Calculated properties

formula & system & theory & remark & cation relaxation energy (E$_{rearranged}$ − E$_{neutral}$ geometry) [eV] \\
\hline
gaseous CoH2F & name: fluorodihydridocobalt & ωB97M-V//ωB97X-D3(BJ) & a ground state's spin is unsure; a species has a lower, rearranged form; spin-contaminated & -3.04 \\